First-principles data

Within DFT-PBEsol, a neutral copper antisite on the germanium site (Cu_Ge) in Rh₂CuGe (#225) (32-atom cell, from the pure elements) (remark: doubtful) is found to have a defect formation enthalpy ΔHf of 1.76 eV.